{"compound": "gaseous SiH2Br2", "system": "10 Pa partial pressure, N2 buffer gas at 100 Pa", "method": "unimolecular rate theory on ωB97M(2)//PBE0-D3(BJ)", "remark": "the same calculation in ωB97M-V missed its lab check on main-group rates", "log₁₀ of the overall single-step unimolecular decomposition rate (s⁻¹) at 100 °C": -25.2, "log₁₀ of the overall single-step unimolecular decomposition rate (s⁻¹) at 200 °C": -17.0, "log₁₀ of the overall single-step unimolecular decomposition rate (s⁻¹) at 300 °C": -11.8, "log₁₀ of the overall single-step unimolecular decomposition rate (s⁻¹) at 400 °C": -8.2, "temperature giving a total first-order rate constant of 0.01 s⁻¹ for one-step unimolecular decomposition [°C]": 705}
{"compound": "reaction Ni(tmeda)Cl2* + Si* → Ni(tmeda)Cl* + SiCl* on Ni/Si-terminated NiSi(111)", "system": "tmeda: tetramethylethylenediamine", "method": "RPBE//rev-vdW-DF2", "remark": "this method puts whole depositions too far uphill", "surface reaction energy ΔE, each adsorbate in its own cell [eV]": -1.49}